{"compound": "ErAlO3 (erbium aluminate)", "space_group": "R-3c", "method": "rigid-ion Morse (force field)", "mean atomic volume [Å³ per atom]": 10.2}
{"compound": "Hf2 Ir1 Pd1", "space_group": "Fm-3m", "method": "vdW-DF2", "mean atomic volume [Å³ per atom]": 19.1}
{"compound": "Al1 Nb8", "space_group": "Fmmm", "method": "SevenNet-l3i5 (machine-learned potential)", "B0 [GPa]": 172}
{"compound": "2H-AuAlO2", "space_group": "P63/mmc", "method": "LDA", "formation energy per atom [eV atom⁻¹]": -2.19}
{"compound": "Cl2 S1 Sr2", "space_group": "P-3m1", "method": "rVV10", "remark": "doubtful: it relaxed to a cell whose proportions differ from the given one's by over 8%", "softest optical mode frequency at q = 0 (negative if unstable) [1/cm]": 79.25}
{"compound": "H1 Nb2", "space_group": "C222", "method": "SCAN", "mean atomic volume [Å³ per atom]": 12.9}
{"compound": "Ba1 Cu4 O6 Sr1", "space_group": "C2/m", "method": "PBEsol", "mean atomic volume [Å³ per atom]": 13.9}
{"compound": "Ge1 Ti1 V1", "space_group": "Pmmn", "method": "PBEsol", "B0 [GPa]": 164}